r²SCAN run on Ca3Lu2Ge5 in Pbcm finished: calculated band gap = 0.00 eV
r²SCAN run on lacunar spinel GaNb4Se8 (remark: the magnetic order is undecided) finished: maximum local moment m_max = 0.13 μ_B, magnetization = 0.03 T, magnetic energy difference ΔE = E_other − EFM (lowest-energy other order) = 2 meV per magnetic atom